| formula | case | theory | remark | result |
|---|---|---|---|---|
| gas-phase reaction PH2(OtBu) → PH + tBuOH | - | PBE0-D3(BJ) | not checked against measurements; the products need a change of spin | one-step enthalpic barrier at 298 K 251.6 kJ mol⁻¹; entropy change from reactants to transition state at 298 K and 1 bar, one step 7 J/(mol K) |
| the gas-phase reaction Ge(NiPr2)4 → GeH(NiPr2)3 + iPrN=CMe2 | - | ωB97M(2)//PBE0-D3(BJ) | not checked against measurements | one-step enthalpic barrier at 298 K 270.8 kJ mol⁻¹ |
| gas-phase protolysis NiCp2 + HCOOH → Ni(HCOO)Cp + CpH | - | PBE0-D3(BJ)//ωB97X-D3(BJ) | the same calculation in ωB97M-V missed its lab check on activation energies | activation enthalpy ΔH‡ at 298 K for the triplet pathway from isolated reactants 54.3 kJ mol⁻¹ |
| the gas-phase abstraction GaF3 + SiH3 → GaF2 + SiH3F | - | PBE0-D3(BJ)//ωB97X-D3(BJ) | the same calculation in ωB97M-V missed its lab check on activation energies | activation enthalpy ΔH‡ at 298 K for the doublet pathway from isolated reactants -45.9 kJ mol⁻¹ |
| gas-phase reaction Zr(nBu)Cl3 → ZrHCl3 + C4H8 | C4H8: 1-butene | ωB97M-V//PBE0-D3(BJ) | not checked against measurements; the saddle lies below the separated products | one-step enthalpic barrier at 298 K 105.5 kJ mol⁻¹; ΔG‡ (298 K, 1 bar), one step 110 kJ mol⁻¹; ΔG‡ (500 K, 1 bar), one step 112 kJ mol⁻¹; ΔG‡ (700 K, 1 bar), one step 114 kJ mol⁻¹ |
| gas-phase reaction AsH2Cl → AsH + HCl | - | PBE0-D3(BJ) | not checked against measurements; the products need a change of spin | one-step enthalpic barrier at 298 K 221.9 kJ mol⁻¹; entropy change from reactants to transition state at 298 K and 1 bar, one step 13 J/(mol K) |
| gas-phase reaction Ti(C5Me5)H(OMe)2 → Ti(C5Me5)(OMe) + MeOH | - | ωB97M(2)//PBE0-D3(BJ) | not checked against measurements; the saddle lies below the separated products; the program warned about an electronic state; the products need a change of spin | one-step enthalpic barrier at 298 K 231.1 kJ mol⁻¹ |
| gas-phase reaction Mo(cyclo[CH2CHCHCHCHCHCH])(CO)2 + Si(OH)(NH2)3 → MoH(cyclo[CH2CHCHCHCHCHCH])(OSi(NH2)3)(CO)2 | second reactant: a molecular model of a silanol on nitride; surface modeled: silicon nitride | r2SCAN-D4//ωB97X-D3(BJ) | not checked against measurements | ΔH‡(298 K) relative to separated reactants on the singlet surface -16.2 kJ mol⁻¹ |
| gas-phase reaction CH3CH2OH + Si(OH)3(Si(OH)3) → SiH(OH)3 + Si(OH)3(OCH2CH3) | second reactant: a molecular model of an oxygen vacancy, which is an Si-Si bond; surface modeled: silica | PW6B95-D3(BJ)//ωB97X-D3(BJ) | not checked against measurements | ΔH‡(298 K) relative to separated reactants on the singlet surface 92.2 kJ mol⁻¹ |
| the gas-phase reaction La(NMe2)3 + NH3 → La(NH2)(NMe2)2 + HNMe2 | - | r2SCAN-D4//PBE0-D3(BJ) | not checked against measurements; the saddle lies below the separated products; the reactants first form a complex; the barrier from the reactants' complex may be much higher | one-step activation enthalpy at 298 K relative to the separated reactants -41.1 kJ mol⁻¹ |
| gas-phase proton-transfer reaction SiHCl3 + CH3CH(CH3)OH → SiCl3OCH(CH3)2 + H2 | - | r2SCAN-D4//ωB97X-D3(BJ) | the same calculation in ωB97M-V missed its lab check on activation energies | ΔH‡(298 K) relative to separated reactants on the singlet surface 93.6 kJ mol⁻¹ |
| gas-phase reaction Nb(OEt)5 + NH3 → Nb(NH2)(OEt)4 + EtOH | - | r2SCAN-D4//PBE0-D3(BJ) | not checked against measurements; the saddle lies below the separated products; the barrier from the reactants' complex may be much higher | one-step activation enthalpy at 298 K relative to the separated reactants 10.6 kJ mol⁻¹ |
| gas-phase reaction NbEt5 + NH3 → NbEt4(NH2) + C2H6 | - | ωB97M-V//PBE0-D3(BJ) | not checked against measurements; the barrier from the reactants' complex may be much higher | one-step activation enthalpy at 298 K relative to the separated reactants 53.1 kJ mol⁻¹; ΔG^‡ at 298 K, 1 bar for one step, referenced to isolated reactants 100 kJ mol⁻¹; ΔG^‡ at 500 K, 1 bar for one step, referenced to isolated reactants 132 kJ mol⁻¹; ΔG^‡ at 700 K, 1 bar for one step, referenced to isolated reactants 163 kJ mol⁻¹ |
| gas-phase reaction BCl2(StBu) → BCl2(SH) + Me2C=CH2 | - | r2SCAN-D4//PBE0-D3(BJ) | not checked against measurements | one-step enthalpic barrier at 298 K 182.5 kJ mol⁻¹ |
| the gas-phase reaction Ge(NEt2)2 → Ge(NHEt)(NEt2) + C2H4 | - | r2SCAN-D4//PBE0-D3(BJ) | not checked against measurements | one-step enthalpic barrier at 298 K 254.6 kJ mol⁻¹ |
| gas-phase reaction Hf(NHEt)(NMe2)3 → Hf(NH2)(NMe2)3 + C2H4 | - | ωB97M(2)//PBE0-D3(BJ) | not checked against measurements | one-step enthalpic barrier at 298 K 276.3 kJ mol⁻¹ |
| gas-phase reaction Zr(iPr)(NMe2)3 → ZrH(NMe2)3 + propene | - | CCSD(T)//PBE0-D3(BJ) | not checked against measurements | one-step enthalpic barrier at 298 K 126.1 kJ mol⁻¹ |
| the gas-phase reaction RuCpEt(CO)2 + SiH4 → RuCpH(CO)2 + SiH3Et | - | ωB97M(2)//ωB97M-V | not checked against measurements; the program warned about an electronic state; oxidative addition wasn't searched | one-step activation enthalpy at 298 K relative to the separated reactants 312.8 kJ mol⁻¹ |
| gas-phase reaction SiHMe3 + H2O → SiMe3(OH) + H2 | - | r2SCAN-D4//PBE0-D3(BJ) | not checked against measurements; the barrier from the reactants' complex may be much higher | one-step activation enthalpy at 298 K relative to the separated reactants 139.9 kJ mol⁻¹ |
| gas-phase reaction ZnH(OtBu) → ZnH(OH) + Me2C=CH2 | - | CCSD(T)//PBE0-D3(BJ) | not checked against measurements | one-step enthalpic barrier at 298 K 256.9 kJ mol⁻¹ |
| gas-phase reaction MoO2Br2 + SiH4 → MoO2HBr + SiH3Br | - | PBE0-D3(BJ) | not checked against measurements | one-step activation enthalpy at 298 K relative to the separated reactants 98.8 kJ mol⁻¹; activation entropy ΔS‡ at 298 K and 1 bar, elementary step, referenced to the isolated reactants -136 J/(mol K) |
| gas-phase reaction AsH2(tBu) + NH3 → AsH(tBu)(NH2) + H2 | - | PBE0-D3(BJ) | not checked against measurements; the barrier from the reactants' complex may be much higher | one-step activation enthalpy at 298 K relative to the separated reactants 212.6 kJ mol⁻¹; activation entropy ΔS‡ at 298 K and 1 bar, elementary step, referenced to the isolated reactants -155 J/(mol K) |
| the gas-phase reaction Al(NEt2)3 + NH3 → Al(NH2)(NEt2)2 + HNEt2 | - | r2SCAN-D4//PBE0-D3(BJ) | not checked against measurements; the saddle lies below the separated products; the reactants first form a complex; the barrier from the reactants' complex may be much higher | one-step activation enthalpy at 298 K relative to the separated reactants -43.0 kJ mol⁻¹ |
| gas-phase reaction BH2(NEtMe) → BH3 + MeN=CHMe | - | PBE0-D3(BJ) | not checked against measurements; the saddle lies below the separated products | one-step enthalpic barrier at 298 K 204.6 kJ mol⁻¹; entropy change from reactants to transition state at 298 K and 1 bar, one step -2 J/(mol K) |
| gas-phase reaction GaEt3 → GaHEt2 + C2H4 | - | PBE0-D3(BJ) | the same calculation in ωB97M-V missed its lab check | one-step enthalpic barrier at 298 K 137.0 kJ mol⁻¹; entropy change from reactants to transition state at 298 K and 1 bar, one step -20 J/(mol K) |
| oxidative addition (OA) of gaseous NH3 to gaseous Ir(acac)(CO) giving gaseous IrH(acac)(NH2)(CO) | acac: acetylacetonate | r2SCAN-D4//ωB97X-D3(BJ) | the same calculation in ωB97M-V missed its lab check on activation energies | ΔH‡(298 K) relative to separated reactants on the singlet surface -82.8 kJ mol⁻¹ |
| gas-phase oxidative addition of HI to Ru(C6H6) to form RuH(C6H6)I | - | r2SCAN-D4//ωB97X-D3(BJ) (ωB97X-V for some structures) | the same calculation in ωB97M-V missed its lab check on activation energies | activation enthalpy ΔH‡ at 298 K for the triplet pathway from isolated reactants -79.8 kJ mol⁻¹ |
| the gas-phase ligand exchange SiHCl3 + Zn(C2H5)2 → SiHCl2CH2CH3 + Zn(C2H5)Cl | - | PW6B95-D3(BJ)//ωB97X-D3(BJ) | not checked against measurements | ΔH‡(298 K) relative to separated reactants on the singlet surface 57.6 kJ mol⁻¹ |
| gas-phase reaction BMe2(nBu) → BHMe2 + C4H8 | C4H8: 1-butene | CCSD(T)//PBE0-D3(BJ) | the same calculation in ωB97M-V missed its lab check | one-step enthalpic barrier at 298 K 130.2 kJ mol⁻¹ |
| the gas-phase reaction InH2(OiPr) → InH + iPrOH | - | CCSD(T)//PBE0-D3(BJ) | not checked against measurements | one-step enthalpic barrier at 298 K 176.6 kJ mol⁻¹ |
| gas-phase reaction AsH3 + H2O → AsH2(OH) + H2 | - | ωB97M-V//PBE0-D3(BJ) | not checked against measurements; the barrier from the reactants' complex may be much higher | one-step activation enthalpy at 298 K relative to the separated reactants 244.7 kJ mol⁻¹; ΔG^‡ at 298 K, 1 bar for one step, referenced to isolated reactants 284 kJ mol⁻¹; ΔG^‡ at 500 K, 1 bar for one step, referenced to isolated reactants 311 kJ mol⁻¹; ΔG^‡ at 700 K, 1 bar for one step, referenced to isolated reactants 338 kJ mol⁻¹ |
| gas-phase oxidative addition MoCp2 + SiH2Cl2 → MoH(SiHCl2)Cp2 | - | ωB97M-V//ωB97X-D3(BJ) | this method missed its lab check on activation energies; spin-contaminated | ΔH‡(298 K) relative to separated reactants on the singlet surface 20.8 kJ mol⁻¹ |